Compound & Space group & Theory & Softest optical mode frequency at q = 0 (negative if unstable) [cm-1] \\
\hline
Mg$_4$CuGa & I422 & PET-OMat-S (machine-learned potential) & 118.0 \\